formula, space group, method, self-trapping energy E_ST of a hole [eV], depth of the hole polaron level [eV]
X2-Sc2SiO5, C2/c, r²SCAN, 0.93, 2.34